Calculated properties

Si5O4N4 (0 1 0) (Pmc21, orthorhombic) by GGA-PBEsol => surface energy σ 1.69 J/m²